First-principles data

formula & case & method & remark & result \\
\hline
Y5Si3 contact on Si (111), with S segregation & - & r2SCAN meta-GGA & - & interfacial energy -0.67 J/m^2 \\
interface between Hf3Zr and SiO2 & - & r2SCAN meta-GGA & a learned potential made the glass & effective work function 3.770 eV; separated-electrode WF 3.429 eV; unrelaxed work of adhesion 3.833 J/m^2 \\
MoB contact on Cd2SeTe (110) & - & r2SCAN meta-GGA & - & interfacial energy 1.57 J/m^2 \\
Bi in place of Si at the interface of NiSi(212) on Si(001) & 1.69×10¹⁴ per cm² & r2SCAN meta-GGA & the contact is strongly strained; the reference site may not be converged; a lone dopant may differ; an idealized interface; this method failed its lab check & segregation energy relative to bulk silicon -1.04 eV; E(solute at interface) − E(solute in bulk NiSi) -1.83 eV; E(impurity in NiSi) − E(impurity in Si) 0.80 eV \\
film of orthorhombic BaPdS2 (110) on monoclinic PbTi3O7 (001) & - & r2SCAN+rVV10 & - & work of interfacial separation 0.93 J/m^2; shortest film–substrate distance 2.44 angstrom; interface dipole barrier -1.42 eV \\
NiSi contact on 3C-SiC (110) & - & r2SCAN meta-GGA & - & interfacial energy 2.38 J/m^2 \\
AuGa contact on O-terminated diamond (111) & - & r2SCAN meta-GGA & - & interfacial energy -3.36 J/m^2 \\
CuAu(101) on Ta2O5(100) (B-type pentoxide structure) & - & r2SCAN+rVV10 with HSE06 band edges & - & Schottky barrier Φ_n 0.61 eV \\
cubic InAs (110) with a tetragonal Ta2Se (001) overlayer & - & r2SCAN+rVV10 with HSE06 band edges & this method failed a lab check: a barrier's change between two metals on one substrate & Schottky barrier Φ_n -0.63 eV; Schottky barrier Φ_p 0.92 eV \\
film of tetragonal In (001) on cubic YPtSb (100) & - & r2SCAN+rVV10 & - & shortest film–substrate distance 2.82 angstrom; interface dipole barrier 0.21 eV \\
R-3m B6O(01-12) on P42/nmc ZrO2(100) & - & r2SCAN+rVV10 with HSE06 band edges & - & valence band offset ΔE_v (positive if lower in ZrO2) 2.68 eV; conduction band offset ΔE_c (positive if lower in ZrO2) -0.21 eV \\
film of rhombohedral TlSbTe2 (0001) on hexagonal ZnS (0001)A [4H polytype] & - & r2SCAN+rVV10 with HSE06 band edges & - & valence band offset ΔE_v (positive if lower in ZnS) 2.54 eV \\